Computed values

the reaction Ir(C2H4)2(Cp)* → Ir(C2H4)(Cp)* + C2H4* on Ir(211) precovered with 5.5 H per nm² (1.82 nm² cell) was studied in rev-vdW-DF2, where its d_TS(Ir-C), breaking bond equals 2.32 Å, its transition-state imaginary-mode wavenumber with immobile slab atoms, sign dropped equals 275 cm⁻¹, its total net Bader charge of the adsorbed species in the TS geometry equals -0.23 e and its ZPE(TS) − ZPE(reactant state) equals -0.01 eV.